Simulation summary

formula; case; theory; remark; energy of the transition state relative to the gas-phase reactant [eV]; energy of the transition state less that on the clean surface, both relative to the gas [eV]
reaction Ru(cymene)(chd)* → Ru(cyclo[CH2CHCHCHCHCH])(cymene)* + H* on Ru(10-15) precovered with 5.9 NH per nm²; 1.69 nm² cell, chd: 1,3-cyclohexadiene, cymene: p-cymene; optB88-vdW//rev-vdW-DF2; "the same calculation in rev-vdW-DF2 missed its lab check on clean surfaces' barriers; the layer rearranges into a higher form than its reference, and a lower one may exist; the search may have missed a lower arrangement of the layer"; -2.04; 3.32